First-principles data

- Tc$_2$P (Pnma): r2SCAN cell volume per atom 13.3 Å^3/atom